Calculated properties

compound; space group; system; functional; calculated band gap [eV]; measured
Sr3LaMgIn3; R3m; -; mBEEF; 0.00; -
Ga₈Se₃S₅; Cm; -; DFT-LDA; 1.12; -
Cd₄NaAs₃; R3̄m; (112̄0) surface, 11.1 Å slab; DFT (PBEsol); 0.00; -
SnPbSTe; Cm; (010) surface, 6.4 Å slab; HISS; 1.03; -
BiInMg₂; Pmmn; (001) surface, 10.5 Å slab; HSE06 hybrid DFT; 0.00; -
CuRbF₃; -; (100)-oriented slab, thickness ≈ 12 Å, Cl substituted for the outermost F; DFT-LDA; 0.00; -
Sb₂S₃; P2₁/m; two-dimensional crystal, layer number N = 1; DFT-LDA; 1.04; bulk Sb2S3 (antimonite, Pnma): band gap = 1.7 eV
SnZnCu₂S₄; Pmc2₁; -; revM06; 2.55; -
Sc₂Se; P6₃/mmc; -; r2SCAN meta-GGA; 0.00; -
Cd₂Zn₂Pd₄PtNi₃Sc₄; Fmm2; -; r2SCAN meta-GGA; 0.00; -
Co3NiCu3; R3m; -; r2SCAN meta-GGA; 0.00; -
InTa₃; P4/mmm; (110) surface, 4.8 Å slab; HSE06 hybrid DFT; 0.00; -